Simulation summary

When the (110) surface plane of body-centered cubic gold (film 9.2 angstroms in thickness) is calculated with PBE+rVV10L (remark: doubtful), the DOS near EF (about ±0.2 eV) is 0.311 states/eV per atom.

We ran PBE+D3(BJ) on a 2D form of WSTe in R3m, #160 (2-layer stack) (remark: doubtful) and found that its electron affinity χ is 3.01 eV.

When a 2D form of SnGeBi₄Te₈ in C2/m, #12 (1L nanosheet) is calculated with rev-vdW-DF2, the energy of cleavage is 0.33 J/m².

When Ga₄Al₄Sb₇As in R3m, #160 is calculated with GGA-PBEsol, the enthalpy of mixing ΔH_mix from the R3m end members GaAlSb₂ and GaAlAs₂ is 8.590 meV atom⁻¹.